DFT results

According to r2SCAN+rVV10, Mg₆Sb₂Te₃ (I4̄m2) has a shear modulus μ of 17 GPa and a Young's modulus of 45 GPa.